DFT results

Formula; Case; Method; Remark; Result
wurtzite AlN co-doped with Ca (16.7% of cation sites) and Ti (16.7% of cation sites); (0001)-oriented film at +2% biaxial strain, single Al32Ca8Ti8N48 special quasirandom structure, monodomain; r2SCAN+rVV10; not checked against measurements; "e33 1.94 C/m2; e31 -0.43 C/m2; e15 -0.16 C/m2; e31,eff of a substrate-clamped thin film -1.46 C/m2"
one antimony atom on a free-standing graphene sheet with a four-atom vacancy (a carbon atom and its three bonded neighbours removed); -; HSE06+rVV10 on r2SCAN+rVV10 geometries; the same calculation in r2SCAN+rVV10 missed its lab check; "E_sheet + E_free atom − E_sheet+atom at the most stable site 2.55 eV; transition-state energy for penetration relative to the free atom -0.85 eV; lowest-energy-site energy with respect to an adatom on the pristine monolayer -2.36 eV; transition-state energy for passing through the sheet, relative to an adatom on the pristine sheet -0.65 eV"